DFT results

* rhombohedral LaNi<sub>2</sub>Zn (R-3m, rhombohedral): DFT (PBE) formation energy -0.34 eV/atom
* Cs3Cu3P2 (R-3m): DFT (r2SCAN) density 4.68 g/cm³, energy above competing phases -37 meV/atom, cohesive energy 2.95 eV/atom
* Pd2Ga (Pnma): DFT (PBE) shear modulus 43.2 GPa, Young's modulus 118 GPa
* tetragonal Li<sub>3</sub>Pd<sub>2</sub>Ag<sub>4</sub>Al<sub>3</sub> (I4/mmm, tetragonal): DFT (r2SCAN) bulk modulus 92 GPa
* hexagonal rubidium manganese bromide (P6<sub>3</sub>/mmc, hexagonal): DFT (r2SCAN) density 4.01 g/cm³, energy above competing phases -17 meV/atom, cohesive energy 3.17 eV/atom; vs observed: density 3.98 g/cm³ (CsNiCl3 type, 298 K, pycnometry)
* rhombohedral MgNi<sub>2</sub>Co<sub>2</sub>O<sub>5</sub> (R-3m, rhombohedral): hybrid DFT (HSE06) band gap by HSE06 3.91 eV
* tetragonal HoSeF (P4/nmm, tetragonal): hybrid DFT (HSE06) (remark: 4f levels left out) theoretical band gap 1.78 eV
* rhombohedral trifluorosilane (R3m, rhombohedral): r²SCAN+D4 volume 14.5 Å³/atom
* hexagonal GeSb2Te4 (R-3m): vdW-DF3-opt2 density 6.34 g/cm³, energy above competing phases 3 meV/atom; vs observed: density 6.467 g/cm³ (stable, layered, calculated from lattice parameters)
* triclinic Mn<sub>3</sub>Cl<sub>5</sub>F (P-1, triclinic): r²SCAN+U+rVV10 net magnetic moment 1.11 μB/atom
* tetragonal Li<sub>5</sub>Cu<sub>2</sub>Al (P-4m2, tetragonal), no spin: DFT (PBE) formation energy -0.10 eV/atom
* Rb2KAlF6 (Fm-3m): hybrid DFT (HSE06) theoretical least direct gap 8.72 eV, density 3.50 g/cm³, energy above competing phases -19 meV/atom; vs observed: density 3.554 g/cm³ (elpasolite, single crystal, 293 K, X-ray density, single-crystal X-ray diffraction)
* U2As3Se (P4mm): DFT (r2SCAN) formation energy -1.09 eV/atom
* BaFe2O4 (P6322): r²SCAN+rVV10 net magnetic moment 0.00 μB/atom
* monoclinic MnSnO<sub>4</sub> (P2/c, monoclinic): r²SCAN+rVV10 lead of parallel spins over the best other order -4 meV per magnetic atom
* cubic perovskite CsHgF<sub>3</sub>: r²SCAN+rVV10 bulk modulus 64 GPa